First-principles data

PdTeO4 (space group P2/m) by HSE → theoretical bandgap 1.9 eV
GaBiO3 (space group Pcca, no. 54) by HSE → theoretical bandgap 3.1 eV
La2AlCr2N5 (space group P21/c) by r²SCAN → theoretical bandgap 0.0 eV
SiB5C (space group C2/m, no. 12) by HSE → theoretical bandgap 3.4 eV
Ga6Sr4O9Cl8 (space group R-3, no. 148) by r²SCANh → theoretical bandgap 4.0 eV
Ba4Sb2Se (space group I-42d, no. 122) by r²SCAN+rVV10 → theoretical bandgap 1.2 eV
Sn3Ge2 (space group P-1, no. 2) by r²SCAN → theoretical bandgap 0.0 eV
CuPI5 (space group P3, no. 143) by HSE06+D3 → theoretical bandgap 1.3 eV